First-principles data

compound	system	method	remark	total electron ionization (EI) cross-section maximum [Å²]	electron kinetic energy at the ionisation cross-section peak (E_peak) [eV]
gaseous TiCl4(thf)	name: tetrachloro(tetrahydrofuran)titanium	binary-encounter-Bethe (BEB) theory on G0W0 levels//ωB97X-D3(BJ)	not checked against measurements	29.6	73